Calculated properties

r2SCAN gives Hf3TiN4 (R-3m) a V/N of 11.1 A^3/atom. HSE06 gives K2SnO3 (Pnma) a calculated minimum direct band gap of 3.95 eV, a bandgap calculated with spin–orbit coupling (SOC) of 3.96 eV, a density ρ of 3.84 g/cm3 and an E_hull (compound itself excluded from the hull) of -21 meV per atom. When it is measured, the density is 3.83 g/cm³ (X-ray density, X-ray diffraction). r2SCAN gives Tl3SbO7 (Cmcm) a magnetic moment per atom of 0.00 μ_B/atom. r2SCAN gives AlB2-type titanium diboride (no spin) a density ρ of 4.52 g/cm3, a cohesive energy of 6.80 eV per atom and a density of states at the Fermi energy of 0.124 per eV per atom. When TiB2 (P6/mmm) is measured, the cohesive energy is 1860 kJ/mol. When TiB2 (hexagonal, P6/mmm) is measured, the density is 4.52 g/cm³ (theoretical density). r2SCAN gives the (112) face of Sc6CoRu5 (Immm) an E_vac − E_F of 3.69 eV. r2SCAN gives CoCu3Al4 (P4/mmm) a transport spin polarization (negative if minority spins dominate) of 0.00 %, a minimum plasma frequency over all directions of 3.06 eV, a highest Drude plasma frequency along any direction of 5.90 eV, a resistivity scaling figure of merit ρ_0 × λ of 17.4 10⁻¹⁶ Ω m², a best-axis resistivity scaling figure of merit ρ_0 × λ of 13.7 10⁻¹⁶ Ω m² and a resistivity–mean free path product along the least favorable axis of 38.1 10⁻¹⁶ Ω m². r2SCAN+rVV10 predicts that a neutral Ag vacancy in Ag2CdSiTe2S2 (C2) has a total magnetic moment difference (cell with one vacancy minus perfect cell) of 0.00 μ_B. r2SCAN predicts that Li4Cu3Mn3Sn2O16 (Cm) (remark: the magnetic order is undecided) has a largest local moment of 2.49 μ_B, a saturation magnetisation μ_0M_s of 0.26 T, an absolute spin polarisation at the Fermi level of 23 % and an energetic preference for ferromagnetism over the lowest-lying alternative ordering of -23 meV per magnetic atom.